Simulation summary

| Compound | System | Theory | Remark | Result |
|---|---|---|---|---|
| the reaction Ru(dmpd)2* → Ru(CH3C(CH)CHC(CH2)CH3)(dmpd)* + H* on Ru(10-15) precovered with 5.9 O per nm² | 1.69 nm² cell, dmpd: 2,4-dimethylpentadienyl | harmonic transition-state theory on r2SCAN+rVV10//rev-vdW-DF2 | the same calculation in rev-vdW-DF2 missed its lab check on clean surfaces' barriers; the layer rearranges into a higher form than its reference, and a lower one may exist; the search may have missed a lower arrangement of the layer; may be too fast, as any rise to the separated fragments isn't counted | base-10 logarithm of the forward reaction rate constant in s⁻¹ at 200 °C 9.4; base-10 logarithm of the forward reaction rate constant in s⁻¹ at 300 °C 10.0; base-10 logarithm of the forward reaction rate constant in s⁻¹ at 400 °C 10.5; decadic logarithm of the reactive sticking coefficient at 300 °C in the absence of blocking by the layer 0.0 |
| dissociation of adsorbed SiH3Br into adsorbed SiH3 and Br on Mo(110) | - | harmonic transition-state theory on rev-vdW-DF2 | this method missed its lab check on barriers; the path may rise further; it probably has a faster way to split; only an estimate, as no saddle converged | base-10 logarithm of the forward reaction rate constant in s⁻¹ at 200 °C 10.6; base-10 logarithm of the forward reaction rate constant in s⁻¹ at 300 °C 10.9; base-10 logarithm of the forward reaction rate constant in s⁻¹ at 400 °C 11.1; lg(k_rev/s⁻¹) at 300 °C, site-normalised, unit coverages 0.4 |
| reaction Rh(cod)(Cp)* → Rh(cod)* + (Cp)* on Rh(211) precovered with 7.9 O per nm² | 1.78 nm² cell, cod: 1,5-cyclooctadiene | harmonic transition-state theory on r2SCAN+rVV10//rev-vdW-DF2 | the same calculation in rev-vdW-DF2 missed its lab check on clean surfaces' barriers; the surface itself rearranges; the layer rearranges into a higher form than its reference, and a lower one may exist; an adsorbate's ring lies on the surface, and has nearly left its metal; the slab's lower magnetic state isn't used; may be too fast, as any rise to the separated fragments isn't counted | base-10 logarithm of the forward reaction rate constant in s⁻¹ at 200 °C 10.9; base-10 logarithm of the forward reaction rate constant in s⁻¹ at 300 °C 11.3; base-10 logarithm of the forward reaction rate constant in s⁻¹ at 400 °C 11.6 |
| the reaction AlClF2* → AlClF* + F* on Al/Ru-terminated RuAl(110) | - | harmonic transition-state theory on rev-vdW-DF2 | this method missed its lab check on barriers | base-10 logarithm of the forward reaction rate constant in s⁻¹ at 200 °C 7.8; base-10 logarithm of the forward reaction rate constant in s⁻¹ at 300 °C 8.8; base-10 logarithm of the forward reaction rate constant in s⁻¹ at 400 °C 9.5; lg(k_rev/s⁻¹) at 300 °C, site-normalised, unit coverages 12.7; log10 of the probability of reaction per surface impingement from the gas at 300 °C 0.0 |
| reaction HI* → H* + I* on Ir(111) precovered with 1.9 (Cp) per nm² | surface cell area 1.61 nm² | harmonic transition-state theory on optB88-vdW//rev-vdW-DF2 | the same calculation in rev-vdW-DF2 missed its lab check on clean surfaces' barriers; the layer rearranges into a lower form than its reference; the layer has a lower arrangement that the search missed; counts from the reactant's rearranged layer; the top may be too high, as its layer is in a higher form than the reactant's; the saddle is mainly another motion than the bond's breaking | base-10 logarithm of the forward reaction rate constant in s⁻¹ at 200 °C 9.9; base-10 logarithm of the forward reaction rate constant in s⁻¹ at 300 °C 10.3; base-10 logarithm of the forward reaction rate constant in s⁻¹ at 400 °C 10.6 |
| reaction Si2Cl6* → 2 SiCl3* on Si-terminated tetragonal MoSi2(112) precovered with 3.0 (Cp) per nm² | surface cell area 1.65 nm² | harmonic transition-state theory on optB88-vdW//rev-vdW-DF2 | the same calculation in rev-vdW-DF2 missed its lab check on clean surfaces' barriers; the surface itself rearranges; the layer rearranges into a higher form than its reference, and a lower one may exist; the search may have missed a lower arrangement of the layer; DFT didn't follow the whole path; may be too fast, as any rise to the separated fragments isn't counted; further bonds break past the saddle | base-10 logarithm of the forward reaction rate constant in s⁻¹ at 200 °C -8.0; base-10 logarithm of the forward reaction rate constant in s⁻¹ at 300 °C -4.5; base-10 logarithm of the forward reaction rate constant in s⁻¹ at 400 °C -2.1; decadic logarithm of the reactive sticking coefficient at 300 °C in the absence of blocking by the layer -14.4 |